Calculated properties

Compound & Space group & Functional & Result \\
\hline
LiFeSiO4 & Pc & r²SCAN+U+rVV10 & density ρ 3.10 g/cm³; signed distance to the hull of all other phases (positive above) 86 meV per atom \\
Ag3F8 & P-1, No. 2 & r2SCAN meta-GGA & density ρ 4.69 g/cm³; signed distance to the hull of all other phases (positive above) 35 meV per atom; cohesive energy 2.61 eV/atom \\